Compound  Space group  Theory  Result
orthorhombic Ga5Cu2Ca  Immm  r2SCAN  B0 78 GPa
rhombohedral ZrY3S6  R-3  r2SCAN  calculated VBM–CBM gap 0.00 eV
trigonal In6PtSr2  P-3m1  r2SCAN  In quadrupolar coupling constant CQ (absolute value) 145 MHz; maximum indium nuclear quadrupole resonance (NQR) frequency 24.0 MHz
monoclinic Be2KH5  C2  r2SCAN  VB1–VB2 splitting 1.00 eV